Computed values

| compound | space group | system | theory | remark | result |
|---|---|---|---|---|---|
| polar orthorhombic (Pca21) Hf0.5Zr0.5O2 with W on 6.25% of the cation sites and compensating vacancies on 3.12% of the cation sites | - | stress-free, one quasi-random Zr15Hf14W2O64 cell, single domain, axis 1 the long one and 3 along the polarization as counted from fluorite | LDA | not checked against measurements | piezoelectric tensor component e33 -1.53 C m⁻²; piezoelectric tensor component e31 -1.43 C m⁻²; piezoelectric tensor component e32 -1.34 C m⁻²; piezoelectric tensor component e15 -0.19 C m⁻²; piezoelectric tensor component e24 0.64 C m⁻² |
| two-atom system of uncharged Al and Tc in free space | - | head-on approach along the lowest potential curve found, at the stated c.m. energy | scalar-relativistic LDA | not checked against measurements | turning-point distance for a collision energy of 1 eV 1.700 Å; turning-point distance for a collision energy of 3 eV 1.621 Å; turning-point distance for a collision energy of 10 eV 1.459 Å; turning-point distance for a collision energy of 30 eV 1.246 Å; turning-point distance for a collision energy of 100 eV 0.988 Å; turning-point distance for a collision energy of 300 eV 0.743 Å |
| the gas-phase ion-pair formation e⁻ + GaEtCl → GaCl⁻ + C2H5⁺ + e⁻ | - | - | CCSD(T)//ωB97X-D3(BJ) | not checked against measurements | thermochemical threshold Eth(0 K) 8.57 eV |
| hydroxylated m-HfO₂(1̄11) (2.3 terminal OH and 2.3 μ-OH per nm²) | - | band of the umbrella of CH3 bonded to O (3 modes per cell) at the reacting site after the step O-H* + Hf(OMe)4 → O-Hf(OMe)3* + MeOH, lateral cell size 1.3 nm² | GGA-PBEsol | such values missed their lab check in r2SCAN+rVV10; the product may have lower forms | harmonic band position averaged over modes with intensities as weights 1391 1/cm |
| non-crystalline In-Zn oxide of metal composition In:Zn = 5:1 | - | O atom (bonded to 3 In at 2.08 to 2.17 Å), quenched, defect-free, sample ID 1 | LAK on r²SCAN geometries | such values missed their lab check; a learned potential made the glass | ¹⁷O quadrupole coupling C_Q (eQV_zz/h) 3.41 MHz |
| oxidative reaction of CH3C(O)OOH with the Si–H bond of SiH₂(SiH₃)–H (a molecular model of silicon) in aqueous medium | - | 3 additional explicit water molecules, 1 M etchant, stepwise oxidation | r²SCAN-D4/SMD//B3LYP-D4 | this method missed its lab check | reactant-complex free energy at 25 °C, referenced to the free reactants 25.3 kJ mol⁻¹; Gibbs free energy of the first transition state (Si-O bond formation) relative to the separated reactants at 25 °C 117.6 kJ mol⁻¹; Gibbs free energy change for forming the intermediate adduct from the separated reactants at 25 °C 94.7 kJ mol⁻¹; relative Gibbs energy of TS2 at 25 °C (forming H-O, breaking Si-H and O-O, transferring H, separated reactants = 0) 100.8 kJ mol⁻¹; Gibbs free energy of the product complex relative to the separated reactants at 25 °C -385.8 kJ mol⁻¹ |
| the gas-phase dissociative electron attachment e⁻ + TiF3Cl → TiF3 + Cl⁻ | - | - | ωB97M-V//ωB97X-D3(BJ) | not checked against measurements | thermochemical threshold Eth(0 K) 0.31 eV |
| a-Ta₂O₅ slab with 4.7 surface OH per nm² | - | reaction O-H* + HfCl4 → O-HfCl3* + HCl at a full inhibitor layer of acetic acid (bound by AcOH + OH* → C2H3O2* + H2O; 3.9 per nm²), less one molecule per cell,, cell footprint 1.27 nm², gas pressure set to 10 Pa | transition-state theory on r²SCAN+rVV10 | not checked against measurements; one patch of a glass that a learned potential made; other bonds change too; the slab has a lower form; with estimated vibrations | log10 of the site-normalized net reaction rate in s⁻¹ at 150 °C, with competing channels neglected 4.2; log10 of the site-normalized net reaction rate in s⁻¹ at 250 °C, with competing channels neglected 4.1; log10 of the site-normalized net reaction rate in s⁻¹ at 350 °C, with competing channels neglected 4.1 |
| SiBrI₂–TiSi₂(131) adsorption system (Strukturbericht C54 substrate, Si/Ti termination, Miller indices in the a < b < c setting) | - | - | optB88-vdW//rev-vdW-DF2 | the same calculation in rev-vdW-DF2 missed its lab check; some starts fell apart, so it may be short-lived | E_form using HBr, SiH₄, HI and H₂ gases as references -4.93 eV |
| extra Ru atom in amorphous hydrogenated SiC (SiC:H) containing 42% H | - | ground-state site in each structural model, averaged over models | PBEsol on r²SCAN geometries | not checked against measurements; the glass is a bond-switching model | (0/-) charge transition level above the VBM 2.01 eV |
| pristine NiAl(110) | - | surface Al atom (bonded to 6 Ni and 4 Al, and to N of the adsorbate; level with the adsorbate-free surface's top heavy atom; one of 2 alike) beside adsorbed atomic N, at a coverage of 1.08/nm² | r²SCAN on r²SCAN+rVV10 geometries | a bond of the surface opens | Al Bader charge (ground state) 1.72 e; Bader charge of Al with the core hole (hole charge included) 0.57 e |
| a single Au adatom on monolayer MoS2 | - | - | transition-state theory on r²SCAN+rVV10 | this method missed its lab check on barriers; the prefactor is assumed, and may be tenfold off | single-path hopping rate in the most favorable direction at 25 °C 3e+11 s⁻¹ |
| the gas-phase dissociation SiCl2(NH2)2⁺ → SiCl(NH2)2 + Cl⁺ | - | - | ωB97M-V//ωB97X-D3(BJ) | not checked against measurements | E_diss at 0 K 8.57 eV |
| a-InGaZnO₄ (cooling rate 3 K/ps) | - | Zn atom (with a share of the trapped electrons; neighbours O at 2.07, 2.12 and 2.16 Å; nearest metal Ga at 2.61 Å; 1.68 Å from the defect) at an O vacancy holding one H (charge -1; as H on metal; the missing O was bonded to 2 Ga and 1 Zn; nearest metals Ga at 1.6 Å, Zn at 1.7 Å, Ga at 2.1 Å, Ga at 3.1 Å and Zn at 3.5 Å) | LAK ΔSCF on r²SCAN geometries | not checked against measurements; a learned potential made the glass; it may ionize in a larger cell; metals trap two of the electrons, and in HSE06 such forms are almost never as stable as charge +1; without the cell's charged background, about 0.2 eV higher per unit of positive charge | Zn 2p chemical shift in binding energy, referenced to the average of all Zn sites in the defect-free film 0.06 eV |
| pristine AlN(112̄0) | - | neutral Si atom on Al's site, periodic cell with a 1.07 nm² cross section | r²SCAN+rVV10 | the reference has a trapped carrier, so it depends on that one's depth | change in the cell's outward dipole (with Si in the top atomic layer, from the slab with Si in the fifth atomic layer) 0.74 e Å; change in the cell's outward dipole (with Si in the second atomic layer, from the slab with Si in the fifth atomic layer) 0.55 e Å; change in the cell's outward dipole (with Si in the third atomic layer, from the slab with Si in the fifth atomic layer) 0.41 e Å |
| aq. reaction forming Si(OH)₄ plus ZrCl(OH)₃ from HCl plus Zr(OH)₃(OSi(OH)₃) | - | undissociated solutes at 1 mol L⁻¹ in pure water, no explicit solvent molecules | ωB97M-V/SMD//B3LYP-D4 | checked against only a few measurements | G(products) − G(reactants) at 25 °C -28.1 kJ mol⁻¹; change in electronic energy on reaction -29.2 kJ mol⁻¹ |
| tetragonal B₂C₂La | P4/mbm | r2SCAN-optimized geometry | HSE06 | - | ⟨vF⟩ 9.07 ×10⁵ m/s |
| SiI₃* → SiI₂* + I* on Mo(321) | - | - | rev-vdW-DF2 | a reactant or product has no intact minimum; further bonds break past the saddle | I-Si separation at the saddle point for the dissociating bond 2.90 Å; magnitude of the imaginary vibrational wavenumber at the saddle point, slab kept rigid 35 1/cm; net adsorbate charge at the transition state from Bader analysis -0.80 e; E_ZPE(TS) − E_ZPE(IS) 0.00 eV |
| gas-phase dissociative ionization e⁻ + SiF3(dmp) → SiF3⁺ + dmp + 2 e⁻ | - | dmp: 3-dimethylaminopropyl | B2GP-PLYP-D3(BJ)//ωB97X-D3(BJ) | not checked against measurements | thermochemical threshold Eth(0 K) 13.42 eV |
| α-quartz O₂Si | P3₂21 | vanadium atom occupying a Si lattice site, charge 0, spin 1/2, about C2 symmetry, nucleus: V with 4 O at 1.76 to 1.77 Å, part of the defect and with the most spin | PBEsol on HSE06 geometries | - | local spin population from Voronoi analysis 0.884 electrons |
| reaction AlH(Me-amd)* → Al(Me-amd)* + H* on Ir(111) | - | Me-amd: N,N'-dimethylacetamidinate | harmonic transition-state theory on r²SCAN+rVV10//rev-vdW-DF2 | the same calculation in rev-vdW-DF2 missed its lab check on barriers; a bond is so stretched that an adsorbate may be little more than its pieces | log10 of the forward rate coefficient in s⁻¹ at 200 °C 11.5; log10 of the forward rate coefficient in s⁻¹ at 300 °C 11.8; log10 of the forward rate coefficient in s⁻¹ at 400 °C 12.0 |
| pristine copper (111) substrate | - | C atom (bonded to H, C and N; 4.3 Å above the adsorbate-free surface's top heavy atom) of intact adsorbed imidazole, at a coverage of 1.14/nm² | r²SCAN ΔSCF on r²SCAN+rVV10 geometries | not checked against measurements; the hole is probably overscreened in this small cell; a charge-transfer final state, so the main line may lie higher | core-level C 1s binding-energy shift (relative to C bonded to H, C and N in gaseous imidazole, 1.37 and 1.37 Å from its heavy neighbours, after adding the adsorbate-free surface's work function) -0.15 eV; final-state (screening) part of the C 1s shift (relative to C bonded to H, C and N in gaseous imidazole, 1.37 and 1.37 Å from its heavy neighbours, after adding the adsorbate-free surface's work function) -2.22 eV |
| clean silicon (001) surface with a 2×1 reconstruction | - | reaction SiHCl3(g) → SiCl3* + H* (dissociative adsorption; SiCl3 goes to the Ge atom and H to the Si atom) at the two atoms of one dimer (bare Si and bare Ge), 2.36 nm² slab cell | transition-state theory on r²SCAN+rVV10 | this method missed its lab check on barriers | log10 r (r in s⁻¹ per free site), from the gas phase at 1 Torr and 400 °C 0.9; log10 r (r in s⁻¹ per free site), from the gas phase at 1 Torr and 600 °C 1.0; log10 r (r in s⁻¹ per free site), from the gas phase at 1 Torr and 800 °C 1.2; log10 r (r in s⁻¹ per free site), from the gas phase at 1 Torr and 1000 °C 1.3; base-10 logarithm of the rate constant (s⁻¹) at 400 °C, with the adsorbed state as the initial state 9.0; base-10 logarithm of the rate constant (s⁻¹) at 600 °C, with the adsorbed state as the initial state 9.7 |
| polar orthorhombic (Pca21) Hf0.5Zr0.5O2 with Ga on 18.8% of the cation sites and compensating vacancies on 4.69% of the O sites | - | stress-free, one quasi-random Hf13Zr13Ga6O61 cell, single domain, axis 1 the long one and 3 along the polarization as counted from fluorite | r²SCAN | not checked against measurements | piezoelectric tensor component e33 -1.46 C m⁻²; piezoelectric tensor component e31 -1.18 C m⁻²; piezoelectric tensor component e32 -1.04 C m⁻²; piezoelectric tensor component e15 -0.08 C m⁻²; piezoelectric tensor component e24 0.49 C m⁻² |
| tetragonal Ga₃Nb₅ | I4/mcm | r2SCAN-optimized geometry | LAK + Boltzmann transport with a constant mean free path | the same calculation in r2SCAN missed its lab check; a component's sign depends on the scattering that is assumed; may not be converged; so anisotropic that a polycrystal's value can lie far from the mean | weak-field ordinary Hall coefficient at 295 K with the magnetic field along the a axis 2.06 ×10⁻¹⁰ m³/C; ordinary Hall resistivity per unit field ρH/B at 295 K for weak B along c (negative for electron-like conduction) 2.02 ×10⁻¹⁰ m³/C; directionally averaged low-field Hall coefficient R0 at T = 295 K 2.04 ×10⁻¹⁰ m³/C |
| reaction SeHCl(g) + e⁻ → SeCl⁻(g) + H(g) | - | - | PBE0-D3(BJ)//ωB97X-D3(BJ) | not checked against measurements | thermochemical threshold Eth(0 K) 0.58 eV |
| cubic Ag | Fm3̄m | V_Ag at the maximum of the generalized stacking fault energy curve for 1/6[112̄] slip on (111) | r²SCAN | - | relaxation volume far from the fault -5.5 Å³ |
| reaction Cu(hfac)* → Cu(CF3C(O)CC(CF3)O)* + H* on Al-terminated θ-CuAl2(001) | - | hfac: hexafluoroacetylacetonate | rev-vdW-DF2 | this method missed its lab check; the barrier may be too low, as DFT didn't follow the whole path | activation energy from the adsorbed reactant 2.15 eV |
| splitting of an adsorbed NCCN molecule into 2 CN adspecies on Rh(211) | - | - | r²SCAN+rVV10//rev-vdW-DF2 | the same calculation in rev-vdW-DF2 missed its lab check; the slab's lower magnetic state isn't used | activation energy from the adsorbed reactant 0.29 eV |
| reaction cyclo[C(CHCH3)CHCHCHCH]* → cyclo[C(CH)CHCHCHCH]* + CH3* on Ni-terminated δ-Ni2Si(100) (axes b < a < c) | - | - | optB88-vdW//rev-vdW-DF2 | the same calculation in rev-vdW-DF2 missed its lab check | activation energy from the adsorbed reactant 1.60 eV; transition-state level on the energy profile, with the gas-phase reactant as zero -0.96 eV |
| a free-standing (001) film of 6 cation layers cut from anatase (I41/amd) TiO2 | - | 2×2 cell, with 3 HCl taken up on each face per 57 Å² cell | one-shot HSE06 on r²SCAN+rVV10 orbitals and geometries | this method missed its lab check; sensitive to the arrangement of H; the k-mesh can miss a band edge | ionization energy from the bulk VBM at the surface with the higher vacuum level 9.15 eV; depth of the bulk valence band maximum below the lower of the two surface vacuum levels 9.12 eV |
| Ru(0001) surface with a 1/4 ML p(2×2) oxygen adlayer in hcp hollow sites | - | I atom (bonded to Ti) of intact adsorbed TiI4, at a coverage of 0.99/nm² | PBEsol ΔSCF on r²SCAN+rVV10 geometries | its lab check passed, but had no case like this; partly dissociated, with a bond stretched by over 18%; at best metastable, as a reacted form is lower; a bond of the surface opens | I 3d5/2 BE (vs. EF, one-point calibration to experiment) 618.86 eV |